DFT results

an O vacancy with added 2 F near the interface of amorphous HfO2 on amorphous InGa3Zn2O8, 1.0 Å into the amorphous HfO2 from interface 1; HSE06 (remark: one site in one model; one charge is only metastable; the glass itself may hold the carrier; this method missed its lab check); (+1/0) charge transition level above the VBM of amorphous InGa3Zn2O8: 0.25 eV
V_O near the a-Al2O3/a-InGa3Zn2O8 interface, 4.9 Å deep in the a-InGa3Zn2O8 layer measured from interface 1, bonded to 1 Ga, 1 In and 1 Zn; r2SCAN (remark: one site in one model; one charge is only metastable; the glass itself may hold the carrier; the same calculation in HSE06 missed its lab check); (+1/0) charge transition level above the VBM of amorphous InGa3Zn2O8: 1.82 eV